We ran transition-state theory on optB88-vdW//r²SCAN+rVV10 on the reaction C6H18NSi2* + H2O → SiMe3(NHSiMe3) + OH* at a full inhibitor layer of hexamethyldisilazane (bound by SiMe3(NHSiMe3) → Si2C6H18N* + ½ H2; 2.0 per nm²) on bare tungsten(110) (1.48 nm² cell, gas at 10 Pa) (remark: r2SCAN+rVV10 missed its lab check on layers' densities and losses; a higher saddle may lie on the way; some of the layer's molecules broke further as it was packed) and found that its decadic logarithm of the reverse reaction rate constant, k in s⁻¹, at 250 °C is 1.3 and its log10 of the reaction probability at 250 °C is -2.0.